formula & space group & case & functional & remark & result \\
\hline
hydroxylated α-Al2O3(0001) slab carrying 15.3 bridging OH groups per square nanometer of surface & - & O atom (in C2F3O2; bonded to C, and to Al of the surface) of the adsorbed product of the step OH* + CF3COOH → O2CCF3* + H2O, 0.73 nm⁻² coverage & r²SCAN ΔSCF on r²SCAN+rVV10 geometries & its lab check passed, but had no case like this; the product may have lower forms & core-level O 1s binding energy (from the vacuum level of the adsorbate-free surface, calibrated to one measured line) 536.78 eV; core-level O 1s binding-energy shift (relative to the substrate's own line) 2.54 eV; initial-state part of the O 1s shift (relative to the substrate's own line) 2.10 eV; final-state (screening) part of the O 1s shift (relative to the substrate's own line) 0.44 eV \\
amorphous oxide of Ga and Zn in the atomic ratio 1:1 & - & Zn atom (neighbours O at 1.93, 1.94, 1.95 and 2.05 Å; nearest metal Zn at 2.86 Å; 5.04 Å from the defect) at an O vacancy (charge +1; the missing O was bonded to 2 Ga and 1 Zn; nearest metals Ga at 1.8 Å, Zn at 2.1 Å, Ga at 2.6 Å, Zn at 3.2 Å and Ga at 3.5 Å) & HSE06 on r²SCAN geometries & not checked against measurements; a learned potential made the glass; the isotropic part lacks core polarization; this form is never the stable one in HSE06 & isotropic ⁶⁷Zn hyperfine coupling 12.8 MHz; principal ⁶⁷Zn hyperfine value (smallest in size) 11.6 MHz; principal ⁶⁷Zn hyperfine value (middle in size) 12.2 MHz; principal ⁶⁷Zn hyperfine value (largest in size) 14.7 MHz \\
3C-SiC & - & La_Si defect, uncharged, spin magnetic moment 1 μB & HSE06 (partly with r²SCAN force constants) + T-matrix and Boltzmann transport & the same calculation in r2SCAN missed its lab check; leaves out scattering by the defect's spin or reorientation; may not be converged in the phonon mesh; rough, as it's largely extrapolated to long waves; from a small supercell, whose images affect the defect strongly & lattice thermal conductivity at 300 K (1e21 defects/cm³) 40.5 W/(m K) \\
Ag & Fm-3m & cleavage through a sheet of Cu on Ag sites in the (111) plane, 3.42 Cu per nm² or 1 per 4 primitive cells of the plane, neutral cell, cut between atomic planes 2.37 Å apart & RPBE on rescaled r²SCAN geometries & not checked against measurements & relaxed work of separation (both faces together) 1.216 J/m² \\
polar orthorhombic (Pca21) ZrO2 with Sr on 6.25% of the cation sites and compensating vacancies on 3.12% of the O sites & - & single-domain (111) epitaxial film at 0% in-plane biaxial strain, single Zr30Sr2O62 SQS, 1 ∥ long axis, 3 ∥ polarization defined relative to the fluorite phase & PBEsol & not checked against measurements & piezoelectric constant d33,f of a clamped film (along its normal) -3.59 pm/V \\
reaction of Y(OH)2(H2O)–OY(OH)2(H2O) (model compound for Y2O3) with HF and the H3O⁺ ion that cleaves the Y–O linkage in water & - & with 3 extra waters treated explicitly, 1 mol L⁻¹ preassembled etchant, metal first coordinates the incoming group & LC-ωPBE-D3(BJ)/SMD//B3LYP-D4 & this method missed its lab check; in ωB97M-V/SMD it lies below a neighboring minimum, so is no barrier from that side; includes the metal's uptake of water; the metal may hold too few waters; forms with a further bridge, which can be much lower, were left out & Gibbs energy of the third transition state relative to the separated reactants (Y-O breaks, 25 °C) -151.2 kJ/mol \\
a-HfO2 (6.7 OH/nm²) & - & pentanenitrile adsorbed, lateral cell area 1.19 nm², under 10 Pa of gas & transition-state theory on rev-vdW-DF2//r²SCAN+rVV10 & not checked against measurements; one patch of a glass that a learned potential made & log10 of the equilibrium fractional coverage by the intact molecule, ignoring reactions (250 °C) -5.1 \\
gas-phase reaction Co(Me-amd)2 → Co(CH3NC(CH3)N)(Me-amd) + CH3 & - & Me-amd: N,N'-dimethylacetamidinate & ωB97M(2)//PBE0-D3(BJ) & not checked against measurements; a ground state's spin is unsure & reaction enthalpy at 298 K 277.7 kJ/mol \\
reaction Al(N(CH3)2)(iPr-amd)* → Al(N(CH3)2)* + iPr-amd* on Al/Co-terminated CoAl(110) & - & iPr-amd: N,N'-diisopropylacetamidinate & harmonic transition-state theory on rev-vdW-DF2 & this method missed its lab check on barriers; the program warned about an electronic state & log10 of the forward rate constant in s⁻¹ (200 °C) 2.1; log10 of the forward rate constant in s⁻¹ (300 °C) 4.0; log10 of the forward rate constant in s⁻¹ (400 °C) 5.2; log10 of the backward rate constant in s⁻¹ (300 °C, per site at unit coverages) 7.2 \\
AlCl3 adsorption on the bare tetragonal-phase SrTiO3(001) slab, TiO2 termination & - & not dissociated, surface concentration 0.83E14 cm-2 & ωB97M-V//r²SCAN+rVV10 & not checked against measurements; partly dissociated, with a bond stretched by over 18%; the real surface's reconstruction is left out & adsorption energy (against half a free Al2Cl6 molecule) -3.48 eV \\
monoclinic ZrO2 & - & diffusion of interstitial Cr, path: the lowest for long-range travel along one line, charge +3 & PBEsol & not checked against measurements & migration barrier 2.11 eV \\
Al & #225 & Au_Al defect & RPBE + defect scattering theory & - & residual resistivity in the dilute limit 1.50 μΩ cm per at.% \\
planar-constrained hexagonal h-Al0.67Sc0.33N with 16.7% of the cations replaced by Ga & - & wz (0001) in-plane lattice, ε∥ = +1%, 1 SQS, Al24Sc16Ga8N48 & r2SCAN & not checked against measurements & lattice constant a 3.305 Å; lattice constant c 4.540 Å \\
Mo & #229 & freestanding (100) thin film (t = 1.1 nm), 7 layers of atoms, upper face decorated with ordered fluorine adatoms (10.1 nm⁻²), J ∥ [011], T = 300 K & r2SCAN & not checked against measurements; its moments are unsure; a lower magnetic state may have been missed & ballistic conductance per width 11.6 G₀/nm; ballistic conductance per cross-sectional area 0.814 ×10¹⁵ S/m²; ratio to the bulk's ballistic conductance per area 0.707; ratio to the bulk's conductivity (at the same constant relaxation time) 0.355 \\
glassy Al2SiO5 & - & reaction Si-O + HF → Si-F + H-O of one molecule with one Si-O bond, average of 2 typical bonds & r²SCAN+rVV10 & barely checked against measurements; a learned potential made the glass; probably about 0.2 eV too low, to judge by coupled cluster on molecules; the search is unsure in glasses with a metal; the molecule may have easier ways to react; at some sites it includes a lasting rearrangement of the glass & transition-state energy (relative to the free gas and the empty glass) 0.93 eV \\
gaseous MnCp(C2Me2)(CO)2 & - & C2Me2: 2-butyne & PBE0-D3(BJ) & - & shortest Mn-C distance (centre to ligand) 1.762 Å; longest Mn-C distance (centre to ligand) 2.158 Å; intrinsic atomic orbital charge on the central Mn 0.65 e; Bader charge on the central Mn 0.95 e \\
gas-phase dissociative electron attachment e⁻ + Hf(OMe)3 → Hf(OMe)2⁻ + OCH3 & - & - & PBE0-D3(BJ)//ωB97X-D3(BJ) & not checked against measurements & thermochemical threshold energy at 0 K 4.58 eV \\
aqueous [Au(NO3)(H2O)3]²⁺ ion & - & square planar, singlet, ligand bound by 1 O; ligand, in any protonation state: nitrate & B3LYP-D4/C-PCM with no outer waters & - & O-H bond length of the most positive H 0.981 Å; zero-point energy 250.1 kJ/mol; coordination number of Au 4 \\
amorphous In-Ga-Zn-O (In:Ga:Zn = 2:2:1) & - & In atom (bonded to 5 O and 1 H; to 5 O without the defect; 1.92 Å from the defect) at interstitial H (charge -1; as H on metal; nearest metals In at 1.9 Å, In at 1.9 Å, Zn at 3.0 Å, Ga at 3.3 Å and In at 3.4 Å) & r2SCAN & not checked against measurements; a learned potential made the glass; usually not the lowest form at this charge; without the cell's charged background, about 0.2 eV higher per unit of positive charge; with the core hole its sign may differ & initial-state In 1s binding-energy shift (relative to its element's mean in the defect-free film) -0.06 eV; initial-state In 1s binding-energy shift (relative to the same atom without the defect) -0.12 eV \\
gas-phase reaction [MnI2]2 → 2 MnI2 & - & - & a collision-limit estimate on ωB97M-V//PBE0-D3(BJ) & not checked against measurements; spin-contaminated; a ground state's spin is unsure & log10 of an upper bound on the high-pressure rate constant in s⁻¹ (200 °C) 2.1; log10 of an upper bound on the high-pressure rate constant in s⁻¹ (300 °C) 4.9; log10 of an upper bound on the high-pressure rate constant in s⁻¹ (400 °C) 6.9 \\
gaseous Se(NH2)(OiPr) & - & name: amido(isopropoxo)selenium & binary-encounter-Bethe (BEB) theory on Hartree-Fock orbitals with an ωB97M-V threshold & not checked against measurements & total electron-impact ionization cross section at 10 eV 0.333 Å²; total electron-impact ionization cross section at 12 eV 0.844 Å²; total electron-impact ionization cross section at 15 eV 2.16 Å²; total electron-impact ionization cross section at 20 eV 5.37 Å²; total electron-impact ionization cross section at 30 eV 10.3 Å²; total electron-impact ionization cross section at 50 eV 14.5 Å² \\
reaction W((CH3)3CN)2(N(CH3)2)2* → W((CH3)3CN)2(N(CH3)2)* + N(CH3)2* on Si-terminated tetragonal WSi2(112) & - & - & rev-vdW-DF2 & this method missed its lab check & activation barrier from the adsorbed reactant 0.62 eV; energy of the transition state relative to the gas-phase reactant -2.17 eV \\
the aqueous cleavage of the Si-O bond of Si(OSiH3)2(OH)-OH (a cluster model of SiO2) by H3PO4 & - & 3 further explicit waters, etchant at 1 mol/L, associative path & ωB97M-V/SMD//B3LYP-D4 & this method missed its lab check & electronic energy of the reactant complex relative to the separated reactants -53.6 kJ/mol; electronic energy of the first transition state relative to the separated reactants (Si-O forms) -25.1 kJ/mol; electronic energy of the first intermediate relative to the separated reactants (adduct) -30.9 kJ/mol; electronic energy of the second transition state relative to the separated reactants (H transfer) -11.9 kJ/mol; electronic energy of the second intermediate relative to the separated reactants (adduct) -24.5 kJ/mol; electronic energy of the third transition state relative to the separated reactants (Si-O breaks) -13.8 kJ/mol \\
oxygen interstitial in an amorphous HfO2 capacitor stack with TaN(001) electrodes and 4.8 additional O atoms per nm² & - & 9.7 Å from the electrode's outer plane at interface 1, in the amorphous HfO2, 8.0×10¹³ per cm² & LAK & one site in one model; includes a wider rearrangement of the stack; a lone defect's would differ; only one void was searched; not checked against measurements & formation energy at the electrode's Fermi level (against O2 molecules) -3.91 eV \\
the reaction Ni(cyclo[CCHCHCHCH])(NO)* → Ni(NO)* + cyclo[CCHCHCHCH]* on Al/Ni-terminated NiAl(110) & - & - & RPBE//rev-vdW-DF2 & this method puts whole depositions too far uphill & reaction energy (each species adsorbed separately) 0.47 eV \\
isolated K atom on defective free-standing ML 1H-TaS2 (one V_S, upper S sublayer) & - & - & RPBE on rev-vdW-DF2 geometries & not checked against measurements & barrier to pass through the sheet from where it lands (from above) 6.70 eV; barrier to pass through the sheet from where it lands (from below) 6.72 eV \\
amorphous SiO2 with 4.1 OH per nm² & - & reaction O-H* + HfCl4 → O-HfCl3* + HCl at a full inhibitor layer of dichlorodimethylsilane (bound by SiMe2Cl2 + H* → SiC2H6Cl* + HCl; 2.8 per nm²), 1.45 nm² cell & HSE06-D3(BJ)//r²SCAN+rVV10 & not checked against measurements; one patch of a glass that a learned potential made; the slab has a lower form & transition-state energy (relative to the separated reactants) 0.18 eV; activation barrier (from the adsorbed state) 0.81 eV; shift of the transition-state energy by the inhibitor (inhibited less uninhibited surface, each at its best site) 0.92 eV; reaction energy (from the separated reactants to the adsorbed products) -0.20 eV; reaction energy (from the separated reactants to the separated products) 0.20 eV \\
gaseous CoH(CO) & - & name: carbonylhydridocobalt & ωB97M-V//ωB97X-D3(BJ) & not checked against measurements & vertical ionization energy 8.71 eV \\
Ru(0001) surface with a full monolayer of hydrogen adsorbed at fcc sites & - & reaction SiMe3(NMe2) → C5H14NSi* + H* (by C-H scission; SiMe3(NMe2) = (dimethylamino)trimethylsilane), 1.01 nm² of surface per supercell & rev-vdW-DF2//r²SCAN+rVV10 & r2SCAN+rVV10 missed its lab check on barriers; a structure isn't fully relaxed; the saddle may be that of another motion & activation barrier (from the adsorbed state) 1.33 eV; transition-state energy (relative to the separated reactants) 0.72 eV \\
wurtzite AlN with Mg on 12.5% of the cation sites and Ti on 12.5% of the cation sites & - & stress-free, one quasi-random Al36Mg6Ti6N48 cell, uniform polarization reversal through the layered hexagonal structure & r2SCAN & the same calculation in r2SCAN+rVV10 missed its lab check; real films switch at far lower fields & intrinsic coercive field from the path's steepest slope (forward) 18.2 MV/cm; intrinsic coercive field from the path's steepest slope (backward) 18.2 MV/cm \\
gas-phase dissociative electron attachment e⁻ + MoF5(NHMe) → MoF4(NHMe)⁻ + F & - & - & r²SCAN-D4//ωB97X-D3(BJ) & not checked against measurements & thermochemical threshold energy at 0 K 1.64 eV \\
anti-NiAs-type RhB & - & - & r2SCAN & not checked against measurements & Fermi surface area summed over both spins 16.7 Å⁻²; mean Fermi velocity 8.69 ×10⁵ m/s; density of states at the Fermi level 0.126 states/(eV atom) \\